## Rh8Th3Y5 (space group No. 221)
r2SCAN+rVV10 results
magnetic moment: 0.00 μ_B/atom